| Formula | Space group | Case | observed | Theory | Conduction-band effective mass [m0] |
|---|---|---|---|---|---|
| InP | - | - | electron mass = 0.077 m_e (zincblende, 300 K) | r²SCAN+rVV10 | 0.08 |
| Cs2NaYCl6 | Fm-3m | at 1 GPa | - | LDA | 1.35 |